First-principles data

When SiI4 adsorbed on the bare (110) facet of W (coverage 0.88 per nm², reacted: split into Si (on W) and 4 × I (on W), 4 I-Si bonds opened) is calculated with r2SCAN+rVV10, the min. d(I–W), adsorbate I to surface W is 2.75 Å and the min. d(Si–W), adsorbate Si to surface W is 2.42 Å.